Simulation summary

HSE06 hybrid DFT run on As-terminated GaAs(001) capped with Al2O3, As atom (bonded to 2 Ga at 2.52 to 2.57 Å and 1 As at 2.53 Å; 0.0 Å from the defect's centre; 0.7 Å into the GaAs from the interface) at an As dangling bond (backed by two Ga and one As) (charge -1; 0.7 Å into the GaAs from the interface) in a stack (remark: one small model of the interface) finished: intrinsic-atomic-orbital (IAO) charge of As (ground state) = -0.09 e